Crystal; Symmetry; System; Theory; Remark; Result
vacancy-compensated Na-doped wurtzite ZnO (Na on 8.33% of cation sites, vacancies on 4.17% of O sites); -; zero stress, one Zn44Na4O46 SQS supercell, best unconstrained minimum-energy path found for switching 48 f.u.; HSE06 on r2SCAN+rVV10 geometries; not checked against measurements; barrier height for polarization switching 40.4 meV per formula unit
Ga-Zn-O in the amorphous phase (Ga:Zn at. ratio 1:2); -; "O atom (neighbours Ga at 1.86 Å (which has 4 O), Zn at 2.01 Å (4 O), Zn at 2.01 Å (4 O), Zn at 2.18 Å (4 O); 2.73 Å from the defect) at an O vacancy (charge +2; the missing O was bonded to 4 Zn; nearest metals Zn at 2.1 Å, Zn at 2.4 Å, Zn at 2.5 Å, Zn at 2.9 Å and Ga at 3.0 Å)"; r2SCAN with a full core hole; "such values missed their lab check; a learned potential made the glass; includes a lasting rearrangement of the glass"; "shift in the O K-edge absorption threshold with respect to the same atom without the defect -0.55 eV; change in oxygen K-edge X-ray absorption centroid energy from that of the same atom without the defect -0.04 eV"
the reaction Al(N(CH3)2)2Cl* → Al(N(CH3)2)2* + Cl* on Al-terminated NiAl(100); -; -; harmonic transition-state theory on optB88-vdW//rev-vdW-DF2; the same calculation in rev-vdW-DF2 missed its lab check on barriers; "log10 of the forward rate constant in s⁻¹ at 200 °C 6.6; log10 of the forward rate constant in s⁻¹ at 300 °C 8.0; log10 of the forward rate constant in s⁻¹ at 400 °C 9.0; base-10 logarithm of the per-site reverse rate constant in s⁻¹ at 300 °C and unit coverages 9.9; log10 of the reactive sticking probability at 300 °C 0.0"
polar o-phase (Pca21) Hf0.5Zr0.5O2 (111) film with 6 layers of metal ions and vacuum on both sides; -; polar axis c, Hf and Zr in alternate planes, with 1 × (OH⁻ added on the positive face and H⁺ added on the negative face), doped with 2 N for O and 1 O vacancy per 45 Å² cell, dopants in the outermost cation layer at the polarization's negative face; r2SCAN+rVV10; "not checked against measurements; includes a lasting rearrangement of the host"; "mean number of cations bound to NH 3; mean bond length of NH 2.31 Å; mean Bader charge of NH -1.25 e; mean cation coordination number of N 3; ⟨d_bond⟩ of N 2.110 Å; ⟨q_Bader⟩ of N -1.67 e"
cubic O3Y2; -; aluminum–nitrogen defect pair (Al_Y–N_O), charge -1, on the Y site with 6 O at 2.25 to 2.33 Å, atom: N with 1 Al at 1.91 Å and 3 Y at 2.32 to 2.38 Å, part of the defect; r2SCAN ΔSCF; such values missed their lab check; "N 1s XPS chemical shift vs. N on the O site (q = -1) 0.34 eV; initial-state contribution to the N 1s core-level shift relative to substitutional N on the O site in charge state -1 0.27 eV; final-state screening term in ΔE_B(N 1s) relative to N_O(q = -1) 0.07 eV"
adsorbate-free Co(0001); -; "surface Co atom (bonded to 9 Co, and to C and Ga of the adsorbate; 0.2 Å above the adsorbate-free surface's top heavy atom) beside intact adsorbed GaMe3, θ = 1.19 nm⁻²"; PBEsol ΔSCF on r2SCAN+rVV10 geometries; "its lab check passed, but had no case like this; its calibration, in a metal, may not carry over; at best metastable, as a reacted form is lower; about the mean of a spin-split line"; BE(Co 2p3/2) relative to the Fermi edge with single-line experimental calibration 778.18 eV
In-Ga-O in the amorphous phase (In:Ga at. ratio 2:1); -; Ga atom (bonded to 4 O at 1.81 to 1.88 Å), melt-quench model no. 7, without defects; LAK on r2SCAN geometries; "such values missed their lab check; a learned potential made the glass"; C_Q(⁷¹Ga) 13.9 MHz
a C dangling bond (backed by three Si) with added O near the interface of SiO2 on the polar faces of 4H-SiC; -; 1.0 Å into the 4H-SiC from interface 2, the C face, (000-1), of 4H-SiC against SiO2; r2SCAN meta-GGA; "one site in one model; shallow levels aren't counted; a lower structure may be missing; the passivant also bonds to other atoms"; "favored charge state with the Fermi energy at the 4H-SiC VBM 1 e; equilibrium defect charge with E_F aligned to the bottom of the conduction band of 4H-SiC -1 e"
polar o-phase Hf0.5Zr0.5O2 (Pca21, No. 29) with anion-site fractions of 1.56% N and 1.56% F; -; no applied stress, one quasirandom Hf16Zr16O62NF supercell, single-domain homogeneous reversal, Pbcm-mediated, O crossing from one side of the cation planes to the other; r2SCAN+rVV10; -; "V/N_cation at the transition state 32.82 Å^3; computed band gap (at the transition state) 4.24 eV"
planar-constrained hexagonal h-GaN with 33.3% of the cations replaced by Lu; -; epitaxially strained to the (0001) plane of the wurtzite phase at +2% biaxial strain, single Ga32Lu16N48 SQS; r2SCAN+rVV10; not checked against measurements; total energy relative to the wurtzite-structure film 250.0 meV per formula unit
polar orthorhombic (Pca21) Hf0.25Zr0.75O2 with Ga on 12.5% of the cation sites and compensating vacancies on 3.12% of the O sites; -; stress-free, one quasi-random Zr21Hf7Ga4O62 cell; r2SCAN+rVV10; the polar phase is strongly distorted; "volume per cation site 33.50 Å^3; mean polar displacement of the anions from their fluorite sites 0.189 Å"
water-solvated [Sn(HSO4)(SO4)(OH)(H2O)3] complex; -; "octahedral, singlet, ligand bound by 2 sulfuryl O, protonated at sulfuryl O; ligand, in any protonation state: sulfate"; ωB97M-V/SMD//B3LYP-D4 with no outer waters; -; "HOMO eigenvalue -10.632 eV; energy of the lowest unoccupied molecular orbital (which may be diffuse) -0.205 eV; continuum solvation free energy ΔG_solv -318.3 kJ/mol; dipole moment 24.13 D"
amorphous SiO2 surface with 1.4 free OH/nm²; -; "etch step (*O)2SiF2 + HF(g) + HF(g) → (*O)SiF3 + *OH + HF(g) (HF breaking the Si-O back bond, with a second HF as the proton's relay; once the site has reacted with 1 HF), 1.45 nm² slab cell, reaction at the Si with starting bonds of 1.58 and 1.58 Å to F and 1.59 and 1.61 Å to O, of which the 1.59 Å one is cleaved"; HSE06-D3(BJ)//r2SCAN+rVV10; "not checked against measurements; one patch of a glass that a learned potential made; one site of one small amorphous model; the surface is metastable, as it has a lower form"; co-adsorption energy of the two reactant molecules (negative if bound) -0.92 eV
an O vacancy with added NH near the interface of SiO2 on Si(001) (model 2); -; 0.2 Å into the amorphous SiO2 from interface 1; r2SCAN meta-GGA; "one site in one model; not checked against measurements"; "binding energy (positive if bound) relative to a free NH radical, charge 0 before and after 6.37 eV; binding energy (bound if positive) w.r.t. the free NH radical, p-type limit with E_F at the VBM of Si 6.37 eV; passivation energy relative to a free NH radical (positive for binding), mid-gap Fermi level in Si 6.37 eV; energy released on binding a free NH radical, Fermi level at the conduction band minimum of Si 6.37 eV"
In-Zn-O in the amorphous phase (In:Zn at. ratio 1:3); -; O atom (bonded to 2 In and 2 Zn at 1.97 to 2.27 Å), melt-quench model no. 5, without defects; LAK on r2SCAN geometries; "such values missed their lab check; a learned potential made the glass"; C_Q (e²qQ/h) of ¹⁷O -2.45 MHz
H3PO4-mediated Si–N bond scission by water at the SiF2-NH unit of the SiF2NH(SiH2NH) ring (silicon nitride cluster model, aqueous phase); -; microsolvated by 3 extra waters, 1 mol/L etchant, associative route; ωB97M-V/SMD//B3LYP-D4; "this method missed its lab check; another path, with a much lower barrier, may be taken instead; ωB97M-V's Si-N barriers are far below those from measured etch rates"; "ΔG‡ component at 25 °C from the electronic energy in vacuum 1.1 kJ/mol; implicit solvation contribution to the free energy barrier at 25 °C 33.8 kJ/mol; ZPE correction to the activation free energy at 25 °C 0.9 kJ/mol; thermal correction to ΔH‡ at 25 °C (ZPE not included) -4.5 kJ/mol; −TΔS‡ at 25 °C 11.4 kJ/mol"
Si-H bond oxidation by H2O2 with F⁻ ions in aqueous solution, SiH(GeH3)2-H cluster model of SiGe; -; nonconcerted oxidation, 3 additional explicit H₂O, 1 M preformed etchant complex; PBE0-D3(BJ)/SMD//B3LYP-D4; "this method missed its lab check; the change with temperature is unreliable"; base-10 logarithm of the per-bond Eyring rate in s⁻¹ at 80 °C and a pre-associated etchant concentration of 1 mol L⁻¹ -5.3
CH2OH on the Si-terminated ZrSi2(021) surface (axes c < a < b); -; -; rev-vdW-DF2; -; "shortest adsorbate-to-substrate C–Si bond distance 1.93 Å; shortest adsorbate-to-substrate O–Zr bond distance 2.34 Å; intra-adsorbate C–H bond length 1.10 Å; intra-adsorbate C–O bond length 1.47 Å; intra-adsorbate O–H bond length 0.98 Å"
bare θ-TaN(0001), ending in Ta; -; "surface Ta atom (bonded to 3 N and H, and to C and Si of the adsorbate; level with the adsorbate-free surface's top heavy atom; one of 2 alike) beside reacted SiMe3Cl (split into C2H6Si (on Ta), CH3 (on Ta) and Cl (on Ta)), θ = 1.12 nm⁻²"; PBEsol ΔSCF on r2SCAN+rVV10 geometries; "its lab check passed, but had no case like this; the surface is metastable, as it has a lower form; other products may be lower"; Ta 4f7/2 binding energy shift relative to the substrate peak -0.62 eV
elementary step SiFCH3* → CH3* + SiF* over Mo/Si-terminated MoSi2(110) (tetragonal phase); -; -; harmonic transition-state theory on RPBE//rev-vdW-DF2; -; "log10 of the forward rate constant in s⁻¹ at 200 °C 2.9; log10 of the forward rate constant in s⁻¹ at 300 °C 4.4; log10 of the forward rate constant in s⁻¹ at 400 °C 5.6; base-10 logarithm of the per-site reverse rate constant in s⁻¹ at 300 °C and unit coverages 10.1"
rutile O2Sn; P42/mnm; cadmium replacing tin, charge -1, spin 1/2, about C2h symmetry, nucleus: Sn with 6 O at 2.06 to 2.07 Å, 4.21 Å from the atom with the most spin, mean of 4 alike; HSE06 hybrid DFT; the isotropic part lacks core polarization; "isotropic component of the tin-119 hyperfine tensor 17.5 MHz; axial component b of the tin-119 hyperfine tensor (A∥ = A_iso + 2b) 0.22 MHz"
EtSH adsorbed on AlN(0001), with OH on three in four of the top Al atoms and H2O on the rest; -; non-dissociative adsorption, θ = 1.00 nm⁻²; r2SCAN+rVV10; "the slab has an unscreened polarization field; the surface is metastable, as it has a lower form"; "Bader charge on the adsorbate (net, positive for electron loss) 0.02 e; vacuum level shift upon adsorption 0.10 eV"
NHNH* dissociation to 2 NH* on Pt(111); -; -; harmonic transition-state theory on RPBE//rev-vdW-DF2; -; "log10 of the forward rate constant in s⁻¹ at 200 °C -2.6; log10 of the forward rate constant in s⁻¹ at 300 °C 0.1; log10 of the forward rate constant in s⁻¹ at 400 °C 2.1; base-10 logarithm of the per-site reverse rate constant in s⁻¹ at 300 °C and unit coverages -9.2; log10 of the reactive sticking probability at 300 °C -12.4"
CH3CH(CH3)NCCH3* dissociation to CH3CH(CH2)NCCH3* + H* on the CoSi2(110) surface exposing both Co and Si; -; -; RPBE//rev-vdW-DF2; not checked against measurements; ΔE of reaction with adsorbates at infinite separation 0.44 eV